DFT results

Calculations on Li2InBiCl6 in R-3 with HSE06 yield a formation energy of -1.35 eV/atom. With PET-MAD-S 1.6+D3(BJ) (machine-learned potential), we obtain for trigonal HgZn₃S₃Te in No. 156 a formation energy of -0.67 eV/atom. Calculations on tetragonal LaAgS (lanthanum silver sulfide) in No. 129 with mBEEF yield a formation energy of -1.20 eV/atom. Calculations on monoclinic Zn₆S₃SeTe₂ in No. 8 with PBEsol yield a formation energy of -0.59 eV/atom. Calculations on CuAlSe2 in R3m with RPA@r²SCAN yield a formation energy of -0.73 eV/atom. With vdW-DF-cx, we obtain for tetragonal Co-Rh compound Co₄Rh in No. 87 (remark: doubtful: it includes the strain energy of another functional's geometry) a formation energy of 0.07 eV/atom. With r2SCAN, we obtain for SrMg2Au2In2 in R-3m a formation energy of -0.49 eV/atom. With HSE06, we obtain for TaVPt2Se8 in P-1 (remark: doubtful: it includes the strain energy of another functional's geometry) a formation energy of -0.66 eV/atom.